## Sn2SiGe (space group Imm2)
PET-MAD-S 1.6 (machine-learned potential) results
modulus of rigidity (Hill average): 30.24 GPa
isotropic Young's modulus in the Voigt–Reuss–Hill (VRH) scheme: 76.37 GPa
maximum zone-centre phonon frequency ω_max of the modelled cell: 358.6 cm^-1
formation energy referenced to the P-6m2 phases of SnGe and SnSi: 3.543 meV/atom
polycrystalline Poisson's ratio ν (Hill average): 0.263
calculated Vickers hardness (empirical relation): 4.567 GPa

## CdZnSe2 (cadmium zinc selenide) (space group I-42d)
PET-OMAD-S (machine-learned potential) results
ΔEf: -0.6 eV/atom

## In7Sn3 intermetallic (space group C2/m)
r²SCAN results
volume: 27 Å³/atom

## W2MoRu intermetallic (space group Fm-3m)
PET-OMAD-S (machine-learned potential) results
modulus of rigidity (Hill average): 77.71 GPa
isotropic Young's modulus in the Voigt–Reuss–Hill (VRH) scheme: 214.3 GPa
C11: 353.5 GPa
C12: 264.6 GPa
C44: 113.0 GPa
polycrystalline Poisson's ratio ν (Hill average): 0.379

## Au3Cu intermetallic (space group I4/mmm), +2.4% (100) biaxial strain
PET-OMAD-S (machine-learned potential) results
remark: without LO-TO splitting
ω_max(Γ): 159 cm^-1

## Sc2ZrIn intermetallic (space group P4/mmm), -2% (001) biaxial strain
LDA results
volume: 21 Å³/atom

## RbKLi2S2 (space group P4mm)
r²SCAN results
ΔEf: -1.4 eV/atom

## Sn2CGe (space group P6_3mc)
HSE06 results
remark: without LO-TO splitting
ω_max(Γ): 550 cm^-1

## cubic ReO3 (space group Pm-3m), +1.5% uniaxial strain along [111], other dimensions held
MS-B86bl results
density of states N(E) averaged over approximately EF ± 0.2 eV: 0.229 states/eV per atom
⟨vF⟩: 8.471 10⁵ m/s
energy relative to the unstrained structure: 2.915 meV/atom
uniaxial stress (tension positive): 5.087 GPa

## tantalum diboride (TaB2) (space group R-3m)
r²SCAN results
C13: 118.8 GPa
C33: 737.5 GPa
C44: 212.5 GPa
polycrystalline Poisson's ratio ν (Hill average): 0.208
aggregate compressional wave velocity VP: 6.955 km/s
transverse wave speed cT in a polycrystalline solid: 4.221 km/s

## AuAg3 intermetallic (space group I4/mmm), (001) in-plane biaxial strain of -3%, no out-of-plane cell relaxation
r²SCAN results
remark: without LO-TO splitting
ω_max(Γ): 183 cm^-1

## Au2Rb3CsHCl (space group Pm)
PET-OMat-S (machine-learned potential) results
bulk modulus K: 10 GPa